Q: What does r²SCAN give for an In atom (bonded to 5 O; 3.54 Å from the defect) at an O vacancy holding one H (charge -1; as H on metal; the missing O was bonded to 1 In, 1 Ga and 1 Zn; nearest metals Ga at 1.4 Å, In at 1.7 Å, Zn at 2.2 Å, Zn at 3.3 Å and In at 3.5 Å) in amorphous InGaZnO4 (remark: such values missed their lab check, which had only other elements; a learned potential made the glass; metals trap two of the electrons, and in HSE06 such forms are almost never as stable as charge +1)?
A: The quadrupole coupling C_Q of ¹¹⁵In is -186 MHz and the field-gradient asymmetry η is 0.59.